Q: What does DFT-PBE give for HfZrPb2O6 [#87] (remark: doubtful: it includes the strain energy of another functional's geometry)?
A: The formation energy per atom is -2.53 eV/atom.

Q: What does MACE-MPA-0 (machine-learned potential) give for MoWN2 [#44]?
A: The formation energy per atom is -0.33 eV/atom.

Task: estimate the DFT (r2SCAN) result for ZnAuGe2 [Pmn21] (remark: doubtful: it includes the strain energy of another functional's geometry).
Answer: formation energy per atom 0.21 eV/atom

Q: What does DFT (LDA) give for a sheet of Ge2AsP [Cm] (1 layer) (remark: doubtful: it includes the strain energy of another functional's geometry)?
A: The formation energy per atom is 0.07 eV/atom.

Task: estimate the r2SCAN+D3(BJ) result for SnZnO3 [#155].
Answer: formation energy per atom -1.79 eV/atom

Task: estimate the DFT (r2SCAN) result for In2O3 [Pbcn].
Answer: formation energy per atom -1.84 eV/atom
When In2O3 (Ia-3) is measured, the formation enthalpy is -927.4 kJ/mol (298 K).

Task: estimate the DFT (LDA) result for GaAl5As2P4 [Pm] (remark: doubtful: it includes the strain energy of another functional's geometry).
Answer: formation energy per atom -0.51 eV/atom

Q: What does DFT-PBEsol give for Cu3Co [#63]?
A: The formation energy per atom is 0.11 eV/atom.